Simulation summary

- LaTiGe2 (Cmcm, #63): GGA-PBEsol lattice constant a 4.196 Å, lattice parameter b 19.31 Å, cell parameter along the c axis 4.149 Å, theoretical density 6.562 g/cm^3, ⟨dNN⟩ 2.710 Å, separation of the closest pair of atoms 2.485 Å
- Ca3Ag3As2P (P-62m, #189): SevenNet-0 (machine-learned potential) bulk elastic modulus 57 GPa